According to transition-state theory on optB88-vdW//r²SCAN+rVV10, the reaction MoO2Cl2 → MoOCl2* + O* at a full inhibitor layer of ethanol (bound by EtOH → C2H5O* + ½ H2; 5.9 per nm²) on bare Mo(110) (1.54 nm² cell, gas at 10 Pa) (remark: not checked against measurements; from a constrained structure, not a true saddle; the adsorbed precursor is ionized, so this holds only at about one per cell; the inhibitors move aside, over an unknown barrier; the rate leaves out the wait in a deeper state, so may be far too fast; the top may be a constrained point on the way into the layer; with estimated vibrations) has a lg(r_net / s⁻¹) per site, competing pathways excluded, T = 250 °C of 4.2, a lg(r_net / s⁻¹) per site, competing pathways excluded, T = 400 °C of 4.1 and a lg(r_net / s⁻¹) per site, competing pathways excluded, T = 550 °C of 3.7.

At the transition-state theory on rev-vdW-DF2//r²SCAN+rVV10 level, the reaction [C2H5O]* + Hf(OtBu)4 → OtBu* + [C2H5O]Hf(OtBu)3 (Hf(OtBu)4 = tetrakis(tert-butoxo)hafnium) at a full inhibitor layer of ethanol (bound by EtOH → C2H5O* + ½ H2; 6.7 per nm²) on W(110) (clean surface) (surface cell area 1.48 nm², p = 10 Pa) (remark: not checked against measurements; from a constrained structure, not a true saddle; the final products' energy is unknown; with estimated vibrations) shows a lg(r_net / s⁻¹) per site, competing pathways excluded, T = 150 °C of -64.6, a lg(r_net / s⁻¹) per site, competing pathways excluded, T = 250 °C of -53.7 and a lg(r_net / s⁻¹) per site, competing pathways excluded, T = 350 °C of -46.2.

According to r²SCAN+rVV10, a Si atom (bonded to 3 H, and to 3 Ru of the surface) of intact adsorbed SiH3 on Ru(0001) with one hcp-bound O atom per four top-layer Ru atoms (2×2 periodicity) (surface coverage 0.99 nm⁻²) (remark: at best metastable, as a reacted form is lower) has a minimum Si–H bond length of 1.49 Å, a longest Si–H bond of 1.71 Å, a shortest Si(adsorbate)–Ru(surface) bond length of 2.45 Å, a maximum Si–Ru bond distance to the substrate of 2.72 Å and a height h above the top non-H atom of the adsorbate-free slab of 0.9 Å.

At the ωB97M-V//ωB97X-D3(BJ) level, gaseous VO2Br (name: bromodioxovanadium) (remark: not checked against measurements) shows a vertical ionisation energy (VIE) of 11.15 eV and an adiabatic ionisation potential (AIP) of 10.67 eV.

According to PBE0-D3(BJ)/SMD//B3LYP-D4, Ta-N bond breaking at the oxidized surface of tantalum nitride (modeled by the cluster TaO(OH)₂-NHTaO(OH)₂) by an aqueous F⁻ etchant (3 added explicit waters, c(etchant) = 1 mol/L, via initial addition of the new group to the metal) (remark: this method missed its lab check; the metal has fewer neighbors than in many solids, so may react far more easily than its film; the metal may hold too few waters; ωB97M-V's barriers on metals are below measured ones; forms with a further bridge, which can be much lower, were left out) has a Gibbs free energy barrier at 25 °C (largest rise from the reactants or any preceding minimum) of 41.9 kJ/mol and a common logarithm of the transition-state theory (TST) rate per bond per second in 1 molar etchant at 25 °C of 5.5.

At the HSE06 level, a regular Si-Si bond with added NH near the interface of nitrided SiO2 on Si(001) (1.2 Å into the Si from interface 1) (remark: one site in one model) shows a total spin moment in charge state 0 of 0.00 μ_B.

According to LAK on r²SCAN geometries, diamond-structure Si (Fd-3m) in which Sb replaces 1.85% of the atoms (N_Sb = 9.2×10²⁰ cm⁻³) (non-SOC calculation, ordered array of neutral impurities, host at its undoped r2SCAN lattice constants) (remark: not checked against measurements) has a penetration of the Fermi level into the rigid conduction band of the undoped host filled with as many electrons of 0.255 eV and a density of states at the Fermi energy for a rigid-band model of the pristine host with equal electron density of 6.6e+21 per eV per cm³.

At the HSE06 on r²SCAN+rVV10 geometries level, polar orthorhombic (Pca21) ZrO2 with Y on 6.25% of the cation sites and compensating vacancies on 1.56% of the O sites ((111) film at -3% biaxial strain, one quasi-random Zr30Y2O63 cell, uniform polarization reversal with the polar and spacer layers swapping roles) shows a calculated Eg (at the transition state) of 5.0 eV.

According to transition-state theory on optB88-vdW//r²SCAN+rVV10, the reaction MoO2(acac)2 → MoO2(acac)* + acac* (MoO2(acac)2 = bis(acetylacetonato)dioxomolybdenum) on a-TiO₂ with an OH site density of 4.1 sites/nm² (surface cell area 1.46 nm², p = 10 Pa) (remark: r2SCAN+rVV10 missed its lab check on sticking probabilities; a higher saddle may lie on the way; a lower, reacted state exists; an unconfirmed saddle; an upper limit; crowded by its periodic images; one patch of a glass that a learned potential made; the product can fall back, so it assumes a further step that takes 1 s) has a lg(r_net / s⁻¹) per site, competing pathways excluded, T = 150 °C of 2.2, a lg(r_net / s⁻¹) per site, competing pathways excluded, T = 250 °C of 1.5, a lg(r_net / s⁻¹) per site, competing pathways excluded, T = 350 °C of -1.0 and a lg(r_net / s⁻¹) per site, competing pathways excluded, T = 450 °C of -3.3.

According to r²SCAN + T-matrix and Boltzmann transport, tin substituting for arsenic in ZB AsGa (defects of charge -1 at 1 × 10²⁰ cm⁻³, no scattering by free electrons or holes) (remark: this method missed its lab check on dopants that give free carriers) has a mean inverse phonon lifetime at 0.5 THz from the defect mass difference alone of 0.0044 ns⁻¹, a mean inverse phonon lifetime at 1 THz from the defect mass difference alone of 0.091 ns⁻¹, a mean inverse phonon lifetime at 1.5 THz from the defect mass difference alone of 0.81 ns⁻¹, a mean inverse phonon lifetime at 2 THz from the defect mass difference alone of 6.7 ns⁻¹, a mean inverse phonon lifetime at 3 THz from the defect mass difference alone of 4.8 ns⁻¹ and a mean inverse phonon lifetime at 4 THz from the defect mass difference alone of 2.5 ns⁻¹.

At the LDA level, polar orthorhombic (Pca21) ZrO₂ with Al on 12.5% of the cation sites and Nb on 12.5% of the cation sites (relaxed lattice parameters and positions (zero stress), one Zr₂₄Al₄Nb₄O₆₄ SQS, no configurational averaging) (remark: not checked against measurements) shows a calculated Eg (counting any defect levels) of 3.0 eV.

According to ωB97M-V//r²SCAN+rVV10, adsorption structure of PCl₃ on bare, non-hydroxylated m-ZrO₂(1̄11) (coverage 0.75 per nm², reacted: split into PCl2 (on O and Zr) and Cl (on Zr), 1 P-Cl bond opened) (remark: not checked against measurements; other products may be lower) has an E_ads for reactive adsorption from the gas phase (negative if exothermic) of -3.27 eV.

At the HSE06 level, lanthanum substituting for germanium in α-GeTe shows a closest lanthanum–tellurium distance, charge state +1 of 3.15 Å and an off-center distance of the La dopant, charge state +1 of 0.35 Å.

According to ωB97M-V/SMD//B3LYP-D4 with 12 explicit outer waters, the aqueous half-reaction [WO3(OH)]⁻ + 2 H2O + e⁻ ⇌ [WO(OH)5]²⁻ (remark: the method's mean absolute error on like measurements is 0.19 V) has a standard electrode potential vs SHE of -1.05 V.

At the HSE06 on r²SCAN+rVV10 geometries level, Zn in place of Al at the 180° domain wall on (11-20) in wurtzite AlN (the armchair inversion boundary, charge -1, one defect per 107 Å² of wall, wall moving held flat) (remark: not checked against measurements; uncorrected for its images' field, which can attract the wall) shows an activation energy for the domain wall to step through the defect (easier direction) of 1.945 eV, a ΔE‡ of the domain-wall step through the defect, harder direction of 1.945 eV, an Ea for domain-wall motion past the defect (overall, easy direction) of 2.091 eV and a ΔE_barrier for the DW to pass the defect, overall, harder direction of 2.091 eV.

According to PBE0-D3(BJ), gaseous [VEt4]2 (remark: a ground state's spin is unsure; a species has a lower, rearranged form) has a molecular dipole of 0.11 D, an energy of the highest occupied molecular orbital of -6.08 eV, a calculated H-L gap of 4.26 eV, a ZPE correction to the electronic energy of 1332.4 kJ/mol, a S°_298 of 891 J/(mol K) and a harmonic frequency of the strongest IR band of 3024 cm⁻¹.